Calculated properties

With DFT-r2SCAN, we obtain for interstitial Cr in diamond-cubic Ge (Fd-3m) a Q_Bader(Cr), q = +1 of 0.77 e.
Calculations on Cr on Al's site in wurtzite AlN (P63mc) with DFT-r2SCAN yield a Q_Bader(Cr), q = +3 of 1.92 e, a Q_Bader(Cr), q = +2 of 1.85 e, a Q_Bader(Cr), q = +1 of 1.75 e, a Q_Bader(Cr), q = 0 of 1.59 e, a Q_Bader(Cr), q = -1 of 1.28 e and a Q_Bader(Cr), q = -2 of 0.86 e.
With DFT-r2SCAN, we obtain for a Cr interstitial defect in cuprite (copper(I) oxide) (remark: the guest may have taken a host atom's site) a Q_Bader(Cr), q = +2 of 1.16 e and a Q_Bader(Cr), q = +1 of 1.03 e.
Calculations on a Cr substitutional on Ti in anatase (titania) with DFT-r2SCAN (remark: this charge state isn't settled) yield a Q_Bader(Cr), q = +3 of 2.31 e.
With DFT-r2SCAN, we obtain for Cr on Nb's site in ferroelectric LiNbO3 (R3c) a Q_Bader(Cr), q = +1 of 2.28 e, a Q_Bader(Cr), q = 0 of 2.20 e, a Q_Bader(Cr), q = -1 of 2.10 e and a Q_Bader(Cr), q = -2 of 1.91 e.